crystal	space group	theory	lowest Γ-point phonon frequency excluding acoustic modes (imaginary reported as negative) [cm^-1]
CaNiSiGe2	I4mm	MACE-MPA-0 (machine-learned potential)	111.9
CaCu2As2	P-3m1	PET-OMAD-S (machine-learned potential)	74.75